{"formula": "Al6P5As", "sg": "P3m1", "xc": "r²SCAN", "electron effective mass m* [mₑ]": 0.32}
{"formula": "Cu2AgAl3O6", "sg": "C2/m", "xc": "HSE06", "calculated band gap [eV]": 3.24}
{"formula": "gold(III) phosphate", "sg": "C2/c", "xc": "N12-SX", "calculated band gap [eV]": 3.77}
{"formula": "YWN3", "sg": "R3c", "case": "-3% axial strain along [11-20] at fixed cross-section", "xc": "GGA-PBEsol", "total energy per atom referenced to zero strain [meV per atom]": 13.76, "uniaxial stress σ (positive in tension) [GPa]": -12.52}
{"formula": "Na2CaSnSTe3", "sg": "Cm", "case": "+2% biaxial strain in the (100) plane", "xc": "GGA-PBEsol", "atomic volume [Å³/atom]": 36.9}
{"formula": "AlRhF6", "sg": "R-3", "xc": "rev-vdW-DF2", "remark": "doubtful", "electron effective mass m* [mₑ]": 5.96}
{"formula": "B3PAsSb", "sg": "P3m1", "xc": "GGA-PBEsol", "K0 [GPa]": 133}
{"formula": "InGa5PBi5", "sg": "P3m1", "xc": "PET-MAD-S 1.6 (machine-learned potential)", "arithmetic mean of the Voigt and Reuss shear moduli [GPa]": 22.62, "Hill-averaged Young's modulus [GPa]": 57.83, "elastic modulus C11 [GPa]": 73.36, "elastic modulus C12 [GPa]": 30.28, "elastic modulus C13 [GPa]": 23.50, "elastic modulus C33 [GPa]": 90.12}
{"formula": "ScZrTi2Sb2", "sg": "I4mm", "xc": "GGA-PBEsol", "remark": "without LO-TO splitting", "highest optical phonon frequency at Γ [1/cm]": 295}
{"formula": "Cd2Al2S2Se3", "sg": "P-3m1", "xc": "r2SCAN+D3(BJ)", "hole eff. mass (directional harmonic avg.) [mₑ]": 0.500}
{"formula": "ZrNb2Al", "sg": "P4/mmm", "xc": "PET-OMAD-S (machine-learned potential)", "elastic modulus C44 [GPa]": 51.40, "νH": 0.312, "speed of sound (longitudinal, polycrystalline) [km s⁻¹]": 5.181, "shear sound speed (polycrystalline) [km s⁻¹]": 2.707, "Debye characteristic temperature from elastic data [K]": 342.0}
{"formula": "Zr3S2Te4", "sg": "P3m1", "xc": "rVV10", "wavenumber of the lowest-lying optical phonon at the Brillouin zone centre (negative if imaginary) [1/cm]": 19.34}
{"formula": "SrCa3S4", "sg": "R-3m", "xc": "LAK", "atomic volume [Å³/atom]": 24.7}
{"formula": "Y2SSe2", "sg": "R-3m", "xc": "rVV10", "remark": "without LO-TO splitting", "highest optical phonon frequency at Γ [1/cm]": 253}
{"formula": "Ca2Mg2Ag3AuZn2", "sg": "C2", "xc": "r²SCAN", "mean interatomic distance between gold and its 5 nearest neighbouring atoms [Å]": 2.705, "mean interatomic distance between silver and its 5 nearest neighbouring atoms [Å]": 2.722}
{"formula": "Be2PN3", "sg": "Cmc21", "xc": "HSE06", "calculated band gap [eV]": 6.42}
{"formula": "Ca2RhPt3", "sg": "R-3m", "xc": "HSE06", "remark": "without LO-TO splitting", "highest optical phonon frequency at Γ [1/cm]": 236}
{"formula": "TiSnS4", "sg": "I-4", "xc": "GGA-PBEsol", "remark": "without LO-TO splitting", "highest optical phonon frequency at Γ [1/cm]": 421}
{"formula": "Mn5Fe", "sg": "P-62m", "xc": "r²SCAN", "remark": "doubtful: a missing or small moment may come from starting with too little spin, or none", "formation energy from the elements [eV atom⁻¹]": 0.51}
{"formula": "calcium zirconium trioxide", "sg": "R-3c", "case": "using the SrZrO3 cell parameters", "xc": "r2SCAN+D3(BJ)", "calculated band gap [eV]": 4.22}
{"formula": "In3AlAs3Sb", "sg": "R3m", "xc": "PET-MAD-S 1.6 (machine-learned potential)", "arithmetic mean of the Voigt and Reuss shear moduli [GPa]": 24.57, "Hill-averaged Young's modulus [GPa]": 64.04, "elastic modulus C11 [GPa]": 89.09, "elastic modulus C12 [GPa]": 37.10, "elastic modulus C13 [GPa]": 32.99, "elastic modulus C33 [GPa]": 104.7}
{"formula": "Na4Be4AsP3", "sg": "I4mm", "case": "at 3 GPa", "xc": "HSEsol", "calculated band gap [eV]": 2.12}
{"formula": "LiIO3", "sg": "P63", "case": "+0.8% biaxial strain in the (0001) plane", "xc": "HSE06", "calculated smallest direct gap [eV]": 5.226}
{"formula": "SrPd2SiAs", "sg": "I4mm", "xc": "GGA-PBEsol", "product of resistivity and electron mean free path in the ab plane [10⁻¹⁶ Ω m²]": 17.50, "(ρλ)_c [10⁻¹⁶ Ω m²]": 10.20, "νH": 0.313, "speed of sound (longitudinal, polycrystalline) [km s⁻¹]": 4.721, "shear sound speed (polycrystalline) [km s⁻¹]": 2.465, "Debye characteristic temperature from elastic data [K]": 310.3}
{"formula": "TaAu3", "sg": "Pmmm", "xc": "PBEsol+SOC", "atomic volume [Å³/atom]": 16.9}
{"formula": "BaCd2O3", "sg": "Immm", "xc": "GGA-PBEsol", "electron effective mass m* [mₑ]": 0.20}
{"formula": "Be5Se2Te3", "sg": "I-4m2", "xc": "GGA-PBEsol", "formation energy from the elements [eV atom⁻¹]": -0.50}
{"formula": "HfSeH2", "sg": "I4mm", "xc": "WC", "electron effective mass m* [mₑ]": 0.41}
{"formula": "Ta4GeSn3", "sg": "Cmmm", "xc": "GGA-PBEsol", "formation energy from the elements [eV atom⁻¹]": 0.16}
{"formula": "Ta2C", "sg": "P-31m", "xc": "HSE12s", "calculated band gap [eV]": 0.00, "experiment": "Ta2C (hexagonal): band gap 0 eV (metallic, no gap)"}
{"formula": "CsAgZnTe2", "sg": "I-4m2", "xc": "BLYP", "hole eff. mass (directional harmonic avg.) [mₑ]": 0.392}
{"formula": "CaV2O5", "sg": "Pmmn", "xc": "B3PW91", "total magnetic moment per atom [μ_B/atom]": 0.00}